Simulation summary

cubic RuTi [Pm$\bar{3}$m], Ga diffusing by the vacancy mechanism, substitutional on the Ru site, paired with V_Ru by optB86b-vdW on r2SCAN geometries (remark: the same calculation in r2SCAN missed its lab check; an upper bound) -> activation energy of diffusion at a fixed vacancy concentration 3.94 eV
cubic HfC [Fm$\bar{3}$m], Pt diffusing by the vacancy mechanism, substitutional on the Hf site, paired with V_Hf by RPBE on r2SCAN geometries (remark: the same calculation in r2SCAN missed its lab check; an upper bound) -> activation energy of diffusion at a fixed vacancy concentration 3.63 eV
WC [P-6m2], Rh migration by the vacancy mechanism, on C's site, paired with a vacancy of C by PBEsol on r2SCAN geometries (remark: the same calculation in r2SCAN missed its lab check; an upper bound) -> activation energy of diffusion at a fixed vacancy concentration 2.51 eV
NbB2 [P6/mmm], Ge migration by the vacancy mechanism, on Nb's site, paired with a vacancy of Nb by RPBE on r2SCAN geometries (remark: the same calculation in r2SCAN missed its lab check; an upper bound) -> activation energy of diffusion at a fixed vacancy concentration 4.18 eV
TaB2 [P6/mmm], Pt migration by the vacancy mechanism, on Ta's site, paired with a vacancy of Ta by RPBE on r2SCAN geometries (remark: the same calculation in r2SCAN missed its lab check) -> activation energy of diffusion at a fixed vacancy concentration 4.39 eV
hexagonal Ti$_2$AlN [P6$_3$/mmc], Ir diffusing by the vacancy mechanism, substitutional on the Al site, paired with V_Al by r2SCAN meta-GGA (remark: this method missed its lab check) -> activation energy of diffusion at a fixed vacancy concentration 0.88 eV
cubic RuAl [Pm$\bar{3}$m], Hf diffusing by the vacancy mechanism, Hf substituting for Ru together with an Ru vacancy as the initial state, whose lowest-energy solute-vacancy complex places Hf on an Al site by PBEsol on r2SCAN geometries (remark: the same calculation in r2SCAN missed its lab check; an upper bound) -> activation energy of diffusion at a fixed vacancy concentration 2.23 eV
orthorhombic TiSi [Pnma], Sb diffusing by the vacancy mechanism, replacing silicon, paired with a silicon vacancy, with b < c < a by optB86b-vdW on r2SCAN geometries (remark: the same calculation in r2SCAN missed its lab check) -> activation energy of diffusion at a fixed vacancy concentration 2.79 eV
Ru2Al3 [I4/mmm], Zn migration by the vacancy mechanism, on Ru's site, paired with a vacancy of Ru by PBEsol on r2SCAN geometries (remark: the same calculation in r2SCAN missed its lab check; an upper bound) -> activation energy of diffusion at a fixed vacancy concentration 2.93 eV
Ta2N [P-31m], Cr migration by the vacancy mechanism, on Ta's site, paired with a vacancy of Ta by PBEsol on r2SCAN geometries (remark: the same calculation in r2SCAN missed its lab check) -> activation energy of diffusion at a fixed vacancy concentration 2.80 eV
tetragonal Ti$_2$N [P4$_2$/mnm], In diffusing by the vacancy mechanism, substitutional on the Ti site, paired with V_Ti by r2SCAN meta-GGA (remark: this method missed its lab check) -> activation energy of diffusion at a fixed vacancy concentration 1.33 eV
cubic Mo$_3$Al [Pm$\bar{3}$n], vanadium diffusing by the vacancy mechanism, substitutional on the Mo site, paired with V_Mo by PBEsol on r2SCAN geometries (remark: the same calculation in r2SCAN missed its lab check; an upper bound) -> activation energy of diffusion at a fixed vacancy concentration 3.29 eV
hexagonal Pd$_2$Si [P$\bar{6}$2m], Li diffusing by the vacancy mechanism, substitutional on the Pd site, paired with V_Pd by optB86b-vdW on r2SCAN geometries (remark: the same calculation in r2SCAN missed its lab check; the whole cell distorts, so it may depend on the cell's size) -> activation energy of diffusion at a fixed vacancy concentration 1.20 eV
Ni2Al3 [P-3m1], Mn migration by the vacancy mechanism, on Al's site, paired with a vacancy of Al by r2SCAN meta-GGA (remark: this method missed its lab check; an upper bound) -> activation energy of diffusion at a fixed vacancy concentration 0.73 eV
hexagonal NbSi$_2$ [P6$_2$22], Li diffusing by the vacancy mechanism, substitutional on the Si site, paired with V_Si by r2SCAN meta-GGA (remark: this method missed its lab check) -> activation energy of diffusion at a fixed vacancy concentration 0.74 eV
trigonal W$_2$C [P$\bar{3}$1m], vanadium diffusing by the vacancy mechanism, substitutional on the W site, paired with V_W by RPBE on r2SCAN geometries (remark: the same calculation in r2SCAN missed its lab check) -> activation energy of diffusion at a fixed vacancy concentration 2.57 eV